{"compound": "ordered IrAsTe0.5Se0.5", "space_group": "P2_1", "method": "r2SCAN", "energy of formation [eV/atom]": -0.55}
{"compound": "Mg6SnO8", "space_group": "Fm-3m", "method": "PBEsol", "static permittivity": 10.0}